{"compound": "theta-alumina", "system": "H_i-V_Al, charge -1, spin 1/2, on the Al site with 4 O at a mean 1.77 Å, about Cs symmetry, nucleus: Al with 6 O at 1.85 to 2.04 Å, 1.89 Å from the atom with the most spin, mean of 2 alike", "method": "hybrid DFT (HSE06)", "remark": "the isotropic part lacks core polarization", "²⁷Al Fermi contact coupling A_iso [MHz]": -24.5, "axial part b of the aluminum-27 hyperfine interaction (A∥ = A_iso + 2b) [MHz]": 1.22}